When an In atom (bonded to 5 O; 3.92 Å from the defect) at an O vacancy holding one H (charge -1; as H on metal; the missing O was bonded to 1 In, 1 Ga and 1 Zn; nearest metals In at 2.0 Å, Zn at 2.0 Å, Ga at 2.0 Å, Ga at 3.0 Å and Zn at 3.7 Å) in low-density a-InGaZnO₄ model with ρ = 4.75 g·cm⁻³ is calculated with r2SCAN (remark: not checked against measurements; a learned potential made the glass; it may ionize in a larger cell; metals trap two of the electrons, and in HSE06 such forms are almost never as stable as charge +1; without the cell's charged background, about 0.2 eV higher per unit of positive charge; with the core hole its sign may differ), the ΔE_B(In 1s, initial state) with respect to the pristine-film In average is -0.03 eV and the initial-state ΔBE(In 1s) vs. the same atom without the defect is -0.23 eV.